At the PBEsol+DMFT level, Mn2Pt3Au3 [Pmmm] shows a largest persistent d-electron local moment in the paramagnet of 4.064 μB and a highest instantaneous on-site magnetic moment of the d electrons of 4.147 μB.
According to PBEsol+DMFT, Sc3CoAu2 [P4/mmm] has a largest persistent d-electron local moment in the paramagnet of 0.338 μB, a highest instantaneous on-site magnetic moment of the d electrons of 1.458 μB and a m*/m_band of 1.194.
According to PBEsol+DMFT, LTO lanthanum cuprate (sheared by +2.25% between the [001] and [100] axes) has a largest persistent d-electron local moment in the paramagnet of 0.794 μB and a highest instantaneous on-site magnetic moment of the d electrons of 0.919 μB.
According to PBEsol+DMFT, Fe4PtMn3 [C2/m] has a largest persistent d-electron local moment in the paramagnet of 1.225 μB, a highest instantaneous on-site magnetic moment of the d electrons of 2.412 μB and a m*/m_band of 2.284.
At the PBEsol+DMFT level, CrFe5Cu2 [I4/mmm] shows a largest persistent d-electron local moment in the paramagnet of 1.223 μB, a highest instantaneous on-site magnetic moment of the d electrons of 2.113 μB and a m*/m_band of 2.510.
At the PBEsol+DMFT level, NaSrRhF6 [P312] (+2.4% biaxial strain in the (0001) plane) shows a largest persistent d-electron local moment in the paramagnet of 0.024 μB and a highest instantaneous on-site magnetic moment of the d electrons of 0.779 μB.
At the PBEsol+DMFT level, LaCuNb2O7Br [P4/mmm] shows a largest persistent d-electron local moment in the paramagnet of 0.818 μB and a highest instantaneous on-site magnetic moment of the d electrons of 0.927 μB.
According to PBEsol+DMFT, FeCo2Ge4 [C2/m] has a largest persistent d-electron local moment in the paramagnet of 0.289 μB, a highest instantaneous on-site magnetic moment of the d electrons of 1.648 μB and a m*/m_band of 1.569.